[WC] NbRu2Al (P4/mmm, no. 123): density of states within about 0.4 eV of the Fermi level = 0.331 states/eV per atom
[r2SCAN] HfTi2C3 (P-3m1, no. 164), (10-10) facet, 8.2 Å thick layer: work function = 4.1 eV
[HSE06@PBE] ordered Ge0.5Si0.5O2 (C2221, no. 20), (110) facet, 5.0 Å thick layer: electron affinity = 3.6 eV
[PBE] GaAlNP (Pmm2, no. 25), neutral vacant Ga site (VGa), 32-atom supercell (remark: doubtful): density of states within about 0.4 eV of the Fermi level = 0.159 states/eV per atom
[AM05] MgCuZn (Imma, no. 74), Cd on the Mg site (CdMg), 12.5% Cd-doped: density of states within about 0.4 eV of the Fermi level = 0.240 states/eV per atom
[PBEsol] KLaSi2O6 (Pmn21): volume = 16 Å³/atom
[r2SCAN] ordered CdS0.75Te0.25 (P3m1, no. 156): calculated band gap = 0.3 eV
[PBE] Bi2Te3 (R-3m, no. 166), freestanding sheet, thickness 1 layer: electron affinity = 4.2 eV; vs measured: Bi2Te3 (R-3m): electron affinity 5.2 eV
[PBE] ordered Hf0.5Ti0.5Si2 (F222, no. 22), (110) facet, 8.5 Å thick layer: surface energy = 2.1 J/m2
[PBEsol] In3PAs2 (Imm2), neutral In vacancy (next to 3 As and 1 P), 30-atom cell, from the pure elements: formation energy = 3.5 eV
[PBE+D3(BJ)] CuAlAsI (R3m, no. 160), freestanding sheet, N = 4 layers (remark: doubtful): work function = 4.3 eV
[r2SCAN] rocksalt NiO, (001) facet, 4.1 Å thick layer (remark: not the ground state): largest spin moment on one atom = 1.669 μB
[LDA] MgTiO3, neutral Ti-on-Mg antisite in a sheet, 30-atom cell: net spin moment of the cell = 2 μB, largest spin moment on one atom = 0.816 μB
[PBE] NaBiS2 (Fdd2, no. 43), (010) facet, 8.8 Å thick layer: ionization energy = 5.0 eV
[MACE-MPA-0 (machine-learned potential)] ordered Zn0.75Cd0.25O (P-43m, no. 215): transverse speed of sound in a polycrystal = 2.391 km/s, elastic Debye temperature = 337.5 K
[PBE+D3] Ba5SrPbSnO2 (P4/mmm): volume = 32 Å³/atom